A cobalt atom occupying a copper lattice site (Co_Cu) in SrCuBi in #194 (1 of 8 replaced) was studied in vdW-DF2 (remark: doubtful: the moment doesn't fit the electron count, so bands are partly filled on this k-mesh), where its net spin magnetic moment per cell equals 1.669 Bohr magnetons and its largest atomic spin magnetic moment equals 1.526 Bohr magnetons.
Within DFT-HSE06, a (0 1 0)-oriented KCl₂ surface in #12 (4.3-Å-thick slab) is found to have a nearest-neighbor distance averaged over all atoms of 2.609 Å, a slab thickness d between the centres of the outermost atoms of 2.461 Å and a minimum interatomic distance of 2.019 Å.
Within r2SCAN0, NaPS₃ in #11 is found to have a calculated maximum bandgap in the neighbourhood of the Fermi energy of 4.150 eV and a calculated E_gap (HOMO-LUMO) of 4.150 eV.
a (1 0 0)-oriented Sc₆Zr₂O surface in #12 (17.4-Å-thick slab) was studied in DFT (LDA), where its near-Fermi-level density of states (DOS, window half-width ≈ 0.2 eV) equals 1.312 states/eV per atom.
Mn₃FeB₄ in #6 was studied in PBEsol+DMFT, where its largest screened d-shell local moment in the paramagnetic phase equals 1.276 Bohr magnetons, its instantaneous d-shell moment (maximum over sites) equals 2.255 Bohr magnetons and its quasiparticle mass renormalization equals 2.789.
Within PET-OMAD-S (machine-learned potential), the neutral hydrogen interstitial (Hᵢ) in SnSb₃ in #25 (32-site supercell, μ_Sn at the Sn-rich limit) is found to have an E_f of 0.83 eV.
A neutral gallium antisite on the copper site (Ga_Cu) (8-fold site) in LaCu₃Ga₄ in #123 (32-atom supercell, referenced to the pure elements) was studied in r2SCAN+rVV10+SOC (remark: doubtful: it includes the strain energy of another functional's geometry), where its E_f equals 0.42 eV.
Within N12-SX, an arsenic atom occupying a silicon lattice site (As_Si) in Co₃Si in #194 (1 of 6 replaced) is found to have a near-Fermi-level density of states (DOS, window half-width ≈ 0.4 eV) of 0.473 states/eV per atom.
Within HISS, W substituting for Nb in Ta5NbRh2 in P-4m2 (1 in 4) is found to have a near-Fermi-level density of states (DOS, window half-width ≈ 0.4 eV) of 0.471 states/eV per atom.
MgAl₁₀O₁₆ in #160 was studied in GW (G0W0@r2SCAN), where its calculated maximum bandgap in the neighbourhood of the Fermi energy equals 7.585 eV and its calculated E_gap (HOMO-LUMO) equals 7.585 eV.
A neutral vacancy on the tantalum sublattice (V_Ta) (3-fold site) in Ta₄B₃Sn in #194 (calculated in a cell of 48 atoms) was studied in DFT-r2SCAN, where its near-Fermi-level density of states (DOS, window half-width ≈ 0.4 eV) equals 0.246 states/eV per atom.
A neutral vacancy on the sulfur sublattice (V_S) in ordered Li₂S₀.₅Se₀.₅ in #123 (48-atom supercell, referenced to the pure elements) was studied in MACE-MPA-0 (machine-learned potential), where its E_f equals 4.25 eV.
Within DFT-HSE06, a (0 1 0)-oriented PbCdOCl₂ surface in #14 (12.0-Å-thick slab) is found to have an electron affinity χ of 3.28 eV.
Within DFT (LDA), a cadmium atom occupying an aluminum lattice site (Cd_Al) in U₃Fe₂NiAl₃ in #189 (1 of 9 replaced) (remark: doubtful: it includes the strain energy of another functional's geometry) is found to have a substitutional energy of 1.20 eV.
Within DFT-PBEsol, a neutral vacancy on the oxygen sublattice (V_O) (site 2 of 3) in FeSO₄ in #31 (calculated in a cell of 24 atoms) (remark: not the ground state) is found to have a net spin magnetic moment per cell of 16 Bohr magnetons and a largest atomic spin magnetic moment of 3.487 Bohr magnetons.
Within DFT-PBEsol, a neutral vacancy on the silver sublattice (V_Ag) in NiAgCu₅ in #107 (calculated in a cell of 35 atoms) is found to have a near-Fermi-level density of states (DOS, window half-width ≈ 0.4 eV) of 0.589 states/eV per atom.
Within DFT-r2SCAN, an arsenic atom occupying a silicon lattice site (As_Si) in Zn₂SiO₄-II (1 of 6 replaced) is found to have a substitutional energy of 6.69 eV.
Within MACE-MPA-0 (machine-learned potential), Hf₇TiMo₂Ir₆ in #5 is found to have a bulk elastic modulus of 193 GPa.
a (1 0 0)-oriented K₂CdGeO₄ surface in #82 (8.8-Å-thick slab) was studied in DFT-r2SCAN, where its E_surf equals 0.60 J/m^2.
Lu3ScC2F4 in Cm was studied in DFT-PBEsol (remark: doubtful), where its effective mass of electrons equals 0.49 m0.
Ta substituting for Zr (next to 2 Ni and 10 Si) in Zr2NiSi3 in Fmmm (1 in 8) was studied in DFT-r2SCAN, where its cell parameter a equals 7.310 Å, its b lattice parameter equals 7.688 Å, its c equals 13.32 Å, its mean dopant–neighbour distance over the 12 closest atoms equals 2.877 Å and its relative variation of the volume per atom equals -1.488 %.
Within LAK, Y₆LaSbO₁₂ in #148 (remark: doubtful: it includes the strain energy of another functional's geometry) is found to have a mixing energy relative to Y₃SbO₆ and Y₃LaO₆ in the R3̄ structure of 10.74 meV/atom.
Within DFT-HSE06, a neutral vacancy on the boron sublattice (V_B) (site 3 of 4) in B₃P₂As in #25 (calculated in a cell of 24 atoms) is found to have a calculated E_gap (HOMO-LUMO) of 0.000 eV.
Within TASK, ordered Ca₄Sb₂.₅P₀.₅ in #82 is found to have a near-Fermi-level density of states (DOS, window half-width ≈ 0.4 eV) of 0.524 states/eV per atom.
Within r2SCAN+rVV10, a (1 1 0)-oriented MgRuNiGa surface in #216 (6.3-Å-thick slab) is found to have a near-Fermi-level density of states (DOS, window half-width ≈ 0.2 eV) of 0.782 states/eV per atom.
a (112̄0)-oriented RuCo₅Ni surface in #160 (5.0-Å-thick slab) was studied in DFT-PBEsol, where its near-Fermi-level density of states (DOS, window half-width ≈ 0.2 eV) equals 1.288 states/eV per atom, its degree of spin polarisation around EF equals -45.09 % and its largest atomic spin magnetic moment equals 1.895 Bohr magnetons.
A neutral Zr vacancy in Zr2VAl3 in R-3m (24-atom cell) was studied in DFT-PBEsol, where its mean radial displacement of the defect's first coordination shell (positive outward) equals 0.016 Å and its maximum atomic displacement in the host lattice equals 0.142 Å.
a (1 1 0)-oriented ZnAl₃ surface in #123 (6.0-Å-thick slab) was studied in DFT-r2SCAN, where its WF equals 4.57 eV.
a (112̄0)-oriented Sc₄Pd₂NiZn surface in #166 (4.6-Å-thick slab) was studied in DFT-r2SCAN, where its nearest-neighbor distance averaged over all atoms equals 2.579 Å, its slab thickness d between the centres of the outermost atoms equals 2.475 Å and its minimum interatomic distance equals 2.528 Å.
A (100) film of Y2Au2Pb (about 8 Å thick, with Cd for the outermost Au) was studied in rev-vdW-DF2, where its near-Fermi-level density of states (DOS, window half-width ≈ 0.2 eV) equals 0.631 states/eV per atom.
Within DFT-PBEsol, a (101̄0)-oriented Mg₃PdGa₂Al₃ surface in #189 (11.9-Å-thick slab) is found to have a near-Fermi-level density of states (DOS, window half-width ≈ 0.2 eV) of 0.373 states/eV per atom.
Within DFT-PBEsol, a (112̄0)-oriented CsAcTe₂ surface in #166 (7.2-Å-thick slab) is found to have an electron affinity χ of 2.62 eV.